Within r2SCAN+rVV10, a Cu3TlO2(0001) slab (P-3m1) is found to have an ionization potential of 4.29 eV.